Computed values

crystal & system & theory & remark & result \\
\hline
a-In–Ga–Zn–O with cation ratio In:Ga:Zn = 2:3:1 & O atom (bonded to 3 In; 3.11 Å from the defect) at interstitial H (charge -1; as H on metal; nearest metals Zn at 1.7 Å, Zn at 2.0 Å, In at 2.4 Å, In at 2.8 Å and Ga at 3.6 Å) & HSE06 on r2SCAN geometries & such values missed their lab check; a learned potential made the glass; usually not the lowest form at this charge; includes a lasting rearrangement of the glass & ¹⁷O C_Q 4.28 MHz \\
a-In–Ga–Zn–O with cation ratio In:Ga:Zn = 1:4:1 & O atom (bonded to 3 Ga; 3.02 Å from the defect) at an O vacancy (charge +2; the missing O was bonded to 2 Ga and 1 Zn; nearest metals Zn at 2.0 Å, Ga at 2.3 Å, Ga at 2.6 Å, In at 3.0 Å and Ga at 3.7 Å) & HSE06 on r2SCAN geometries & such values missed their lab check; a learned potential made the glass; includes a lasting rearrangement of the glass & ¹⁷O C_Q 4.26 MHz \\
amorphous In-Ga oxide (In:Ga = 2:1) & O atom (bonded to 2 In and 1 Ga at 1.81 to 2.17 Å), defect-free, quenched sample 5 & LAK on r2SCAN geometries & such values missed their lab check; a learned potential made the glass & ¹⁷O C_Q 2.81 MHz \\
amorphous In-Ga oxide (In:Ga = 1:5) & O atom (bonded to 1 In and 2 Ga; 3.97 Å from the defect) at interstitial H (charge +1; as a hydroxyl; nearest metals Ga at 2.4 Å, Ga at 2.6 Å, Ga at 2.9 Å, Ga at 2.9 Å and In at 3.1 Å) & r2SCAN & such values missed their lab check; a learned potential made the glass; includes a lasting rearrangement of the glass & ¹⁷O C_Q 5.37 MHz; η (EFG) 0.33 \\
amorphous oxide of In and Zn in the atomic ratio 2:1 & O atom (bonded to 4 In; 3.77 Å from the defect) at an O vacancy holding one H (charge +1; as H on metal; the missing O was bonded to 1 In and 2 Zn; nearest metals Zn at 1.9 Å, In at 1.9 Å, Zn at 2.4 Å, In at 3.4 Å and In at 3.5 Å) & r2SCAN & such values missed their lab check; a learned potential made the glass & ¹⁷O C_Q -2.61 MHz; η (EFG) 0.21 \\
amorphous oxide of Ga and Zn in the atomic ratio 1:1 & O atom (bonded to 1 Ga and 2 Zn; to 1 Ga and 3 Zn without the defect; 2.58 Å from the defect) at an O vacancy (charge 0; the missing O was bonded to 4 Zn; nearest metals Zn at 1.8 Å, Zn at 1.8 Å, Zn at 1.9 Å, Zn at 3.0 Å and Ga at 3.3 Å) & LAK on r2SCAN geometries & such values missed their lab check; a learned potential made the glass & ¹⁷O C_Q 4.36 MHz \\
amorphous oxide of Ga and Zn in the atomic ratio 2:1 & O atom (bonded to 3 Ga; 3.08 Å from the defect) at an O vacancy (charge +2; the missing O was bonded to 3 Ga; nearest metals Ga at 2.0 Å, Ga at 2.5 Å, Ga at 3.1 Å, Ga at 3.5 Å and Ga at 3.5 Å) & LAK on r2SCAN geometries & such values missed their lab check; a learned potential made the glass & ¹⁷O C_Q 5.32 MHz \\
a-In–Ga–Zn–O with cation ratio In:Ga:Zn = 2:1:1 & O atom (bonded to 1 In, 2 Ga and 1 Zn at 1.85 to 2.29 Å), defect-free, quenched sample 8 & r2SCAN with semicore states & such values missed their lab check; a learned potential made the glass & ¹⁷O C_Q -3.10 MHz \\
amorphous oxide of Ga and Zn in the atomic ratio 5:1 & O atom (bonded to 2 Ga and 1 Zn at 1.84 to 1.99 Å), defect-free, quenched sample 7 & LAK on r2SCAN geometries & such values missed their lab check; a learned potential made the glass & ¹⁷O C_Q 4.59 MHz \\
amorphous oxide of In and Zn in the atomic ratio 1:1 & O atom (bonded to 2 In and 2 Zn; 3.31 Å from the defect) at an O vacancy (charge +2; the missing O was bonded to 4 In; nearest metals In at 2.6 Å, In at 2.7 Å, In at 2.7 Å, In at 2.8 Å and Zn at 3.4 Å) & r2SCAN & such values missed their lab check; a learned potential made the glass; includes a lasting rearrangement of the glass & ¹⁷O C_Q 0.96 MHz; η (EFG) 0.66 \\
a-In–Ga–Zn–O with cation ratio In:Ga:Zn = 3:1:1 & O atom (bonded to 2 In and 2 Zn at 1.89 to 2.19 Å), defect-free, quenched sample 7 & r2SCAN with semicore states & such values missed their lab check; a learned potential made the glass & ¹⁷O C_Q -1.56 MHz \\
amorphous oxide of In and Ga in the atomic ratio 1:2 & O atom (bonded to 1 In and 2 Ga; 3.99 Å from the defect) at an O vacancy holding one H (charge +1; as H on metal; the missing O was bonded to 2 In and 2 Ga; nearest metals Ga at 1.9 Å, In at 2.1 Å, In at 2.3 Å, Ga at 2.5 Å and Ga at 3.7 Å) & HSE06 on r2SCAN geometries & such values missed their lab check; a learned potential made the glass; the structure isn't a minimum in HSE06 & ¹⁷O C_Q 6.29 MHz \\